- AuIn (space group No. 221): DFT (r2SCAN) spin polarization P of the electric current (P < 0 for minority spin) 0.00 %, minimum plasma frequency over all directions 9.48 eV, largest principal value of the plasma frequency tensor 9.48 eV, electron mean free path–resistivity product λρ_0 7.9 10⁻¹⁶ Ω m², resistivity times electron mean free path along the axis where the product is smallest 7.9 10⁻¹⁶ Ω m², ρλ figure of merit along the least favorable axis 7.9 10⁻¹⁶ Ω m²
- SrAl4 (space group No. 139): DFT (r2SCAN) spin polarization P of the electric current (P < 0 for minority spin) 0.00 %, minimum plasma frequency over all directions 2.43 eV, largest principal value of the plasma frequency tensor 5.06 eV, electron mean free path–resistivity product λρ_0 22.9 10⁻¹⁶ Ω m², resistivity times electron mean free path along the axis where the product is smallest 17.6 10⁻¹⁶ Ω m², ρλ figure of merit along the least favorable axis 57.4 10⁻¹⁶ Ω m²
- ZrTi3N4 (space group No. 65): DFT (r2SCAN) spin polarization P of the electric current (P < 0 for minority spin) 0.00 %, minimum plasma frequency over all directions 7.01 eV, largest principal value of the plasma frequency tensor 7.14 eV, electron mean free path–resistivity product λρ_0 7.0 10⁻¹⁶ Ω m², resistivity times electron mean free path along the axis where the product is smallest 6.9 10⁻¹⁶ Ω m², ρλ figure of merit along the least favorable axis 7.2 10⁻¹⁶ Ω m²
- Co2In3 (space group No. 12): DFT (r2SCAN) spin polarization P of the electric current (P < 0 for minority spin) 0.00 %, minimum plasma frequency over all directions 1.27 eV, largest principal value of the plasma frequency tensor 3.43 eV, electron mean free path–resistivity product λρ_0 27.7 10⁻¹⁶ Ω m², resistivity times electron mean free path along the axis where the product is smallest 17.3 10⁻¹⁶ Ω m², ρλ figure of merit along the least favorable axis 106.2 10⁻¹⁶ Ω m²